DFT results

Zr3TiSe8 (Pmm2), sheet, 2 layers
functional: PBE+D3(BJ)
remark: doubtful
ionisation energy: 5.5 eV

(1 0 0) tetragonal AlIn$_2$Sb$_3$ surface (I-4m2, no. 119), slab thickness = 4.5 Å
functional: PBE+D3
CBM depth below vacuum: 3.8 eV

wurtzite InP (P63mc), (10-10) surface, 7.2 Å film
functional: PBE+D3
ionisation energy: 5.2 eV
measured: InP (phase not stated): ionisation energy = 5.69 eV (photothreshold)

orthorhombic AgAsIP (Pmm2, no. 25)
functional: DFT (r2SCAN)
density of states N(E) averaged over approximately E$_F$ ± 0.2 eV: 0.350 states/eV per atom
average v$_F$: 7.400 10⁵ m/s